Calculated properties

PBE0-D3(BJ)/SMD//B3LYP-D4 gives the aqueous cleavage of the Si-N bond of Si(OH)3-NH2 (a cluster model of silicon nitride) by acid hydrolysis with H3O⁺ (2 further explicit waters, etchant at 1 mol/L, an alternative to the lowest path found, associative path) (remark: this method missed its lab check; ωB97M-V's Si-N barriers are far below those from measured etch rates) a Gibbs energy barrier at 25 °C (largest rise from the reactants or any minimum reached first) of 33.7 kJ/mol. HSE06 gives wurtzite Al0.67Sc0.33N with 2.08% Y on the cation sublattice (unstressed, disorder represented by a single Al31Sc16YN48 quasirandom cell) (remark: the same calculation in r2SCAN+rVV10 missed its lab check) an optical permittivity perpendicular to c of 4.79 and an optical permittivity along c of 5.00. PBEsol at r2SCAN's lattice predicts that B on Al's site in wurtzite AlN (P63mc) (charge 0, C3v symmetry, atom: the defect's B, with 4 N as neighbours) has a single-atom (Einstein) wavenumber (stiffest axis, with all other atoms held) of 650 cm-1. r2SCAN+rVV10 gives the band of the Hf-O stretch of OH bonded to Hf (one mode per cell) at the reacting site before the step O-H* + Hf(OMe)4 → O-Hf(OMe)3* + MeOH on hydroxylated m-HfO2(-111) surface (OH coverage: 2.3 nm⁻² terminal, 2.3 nm⁻² bridging) (1.3 nm² surface cell) (remark: not checked against measurements; less sure, as it couples to atoms that were held) an infrared intensity (per cell, field normal to the surface) of 26 km/mol.